First-principles data

* B3 BeSe: r²SCAN shear modulus 57 GPa, Young's modulus 138 GPa